1. C on Si's site with added H near the interface of nitrided SiO2 on the polar faces of 4H-SiC, nitrided SiO2/4H-SiC interface 1 (Si face, (0001)), 0.7 Å into the 4H-SiC: DFT-HSE06 (remark: one site in one model; the passivant doesn't stay bonded at the defect; not checked against measurements) ΔE_pass (molecular H2 reference, EF at 4H-SiC midgap, negative if exothermic) -0.64 eV
2. O-site C with added H close to the a-Al2O3/a-In3GaZn2O8 interface, 2.3 Å from interface 1 on the amorphous In3GaZn2O8 side: DFT-r2SCAN (remark: one site in one model; includes a wider rearrangement of the stack; an unsure charge correction; the passivant doesn't stay bonded at the defect; its depth differs with its charge; not checked against measurements) passivation reaction energy referenced to H2 molecules, with the Fermi level at mid-gap of amorphous In3GaZn2O8 (negative = exothermic) -1.39 eV
3. V_O with 2 added H near the a-HfO2/a-InGaZnO4 interface, 2.0 Å from interface 2 on the amorphous InGaZnO4 side: DFT-r2SCAN (remark: one site in one model; a nearby site is lower; a lower state of another sort isn't counted; a lower structure may be missing; the passivant doesn't stay bonded at the defect; not checked against measurements) passivation reaction energy referenced to H2 molecules, with the Fermi level at mid-gap of amorphous InGaZnO4 (negative = exothermic) -2.65 eV
4. V_O–H pair near the Al2O3/Al0.25Ga0.75N(0001) heterointerface, interface 1 between Al0.25Ga0.75N (Ga face, (0001)) and amorphous Al2O3, 0.8 Å into the Al2O3: DFT-r2SCAN (remark: one site in one model; a nearby site is lower; a lower state of another sort isn't counted; a lower structure may be missing; not checked against measurements) passivation energy referenced to molecular H2 (negative = exothermic, EF at mid-gap of Al0.25Ga0.75N) -0.89 eV